Within r2SCAN+rVV10, a 5-atom rhodium cluster supported on monolayer SnS2 in the 1T phase (lowest heaped or upright form) is found to have a smallest Rh-Rh separation within the cluster of 2.59 Å, a min. distance to a surface sulfur atom of 2.14 Å, a Q_Bader of the cluster of 0.61 e, a net spin magnetization of the cluster by Hirshfeld partitioning of 1.0 μ_B and a cluster adhesion energy referenced to the unrelaxed gas-phase cluster in its supported shape (positive means bound) of 10.83 eV.

the aqueous cleavage of the Si-C bond of Si(OH)3-CH3 (a cluster model of a low-k organosilicate) by water (helped by ethylenediamine) (3 further explicit waters, etchant at 1 mol/L, associative path) was studied in ωB97M-V/SMD//B3LYP-D4 (remark: this method missed its lab check), where its ΔG_RC relative to isolated reactants (T = 25 °C) equals 11.9 kJ mol⁻¹, its ΔG at 25 °C from the separated reactants to the first transition state (Si–O bond formation with hydrogen transfer) equals 62.4 kJ mol⁻¹, its ΔG of the adduct intermediate with respect to the separate reactants at 25 °C equals 56.2 kJ mol⁻¹, its G(TS2) − ΣG(isolated reactants) for Si–C bond breaking with H transfer at 25 °C equals 153.5 kJ mol⁻¹ and its relative Gibbs energy of the post-reaction complex (25 °C, separated reactants as zero) equals -86.3 kJ mol⁻¹.

An inhibitor layer of trichloro(propyl)silane (bound by Si(nPr)Cl3 → SiC3H7Cl2* + Cl*) on bare Cu(111) (1.48 nm² cell) was studied in rev-vdW-DF2//r2SCAN+rVV10 (remark: r2SCAN+rVV10 missed its lab check on layers' densities and losses), where its reaction energy per newly adsorbed molecule as the surface density rises from 0 to 0.7 molecules/nm² equals -1.01 eV, its reaction energy per newly adsorbed molecule as the surface density rises from 0.7 to 1.3 molecules/nm² equals -1.17 eV, its reaction energy per newly adsorbed molecule as the surface density rises from 1.3 to 2 molecules/nm² equals -1.16 eV and its reaction energy per newly adsorbed molecule as the surface density rises from 2 to 2.7 molecules/nm² equals 0.05 eV.

Within ωB97X-D3(BJ), gaseous InMe3(NMe3)⁺ (doublet, cation of: trimethyl(trimethylamine)indium) is found to have a zero point energy (ZPE) of 6.236 eV.